Simulation summary

ZnO (P63mc) with Ti on 2.78% of the Zn sites (1.2×10²¹ cm⁻³), periodic array of neutral dopants, at the undoped r2SCAN lattice, no spin-orbit coupling by r2SCAN (remark: not checked against measurements) → Fermi energy E_F above the conduction-band minimum (CBM) 1.607 eV
InGaZnO4 (R3m) with [Zr_Ga] = 7.7×10²⁰ cm⁻³ (6.25% of all Ga sites), gallium and zinc occupying different crystal layers, neutral dopant superlattice, r2SCAN cell parameters of the undoped host, SOC excluded by TASK on r²SCAN geometries (remark: not checked against measurements) → Fermi energy E_F above the conduction-band minimum (CBM) 0.898 eV
SnO2 (P42/mnm) with Sb on 3.12% of the Sn sites (8.6×10²⁰ cm⁻³), periodic array of neutral dopants, at the undoped r2SCAN lattice, no spin-orbit coupling by TASK on r²SCAN geometries (remark: not checked against measurements) → height of the Fermi level above the conduction band bottom for rigid-band doping of the pure crystal to the same free-electron density 1.036 eV, rigid-band DOS at E_F of the host at the same n-type carrier concentration 1.5e+21 per eV per cm³
antimony-doped Si3Ge (P-4m2) with [Sb_Ge] = 1.5×10²¹ cm⁻³ (12.5% of that sublattice), long-range-ordered alloy, regularly spaced neutral dopants, constrained to the pristine r2SCAN cell, no SO coupling by TASK on r²SCAN geometries (remark: not checked against measurements; the sampled k-points may miss some valleys) → Fermi energy E_F above the conduction-band minimum (CBM) 0.710 eV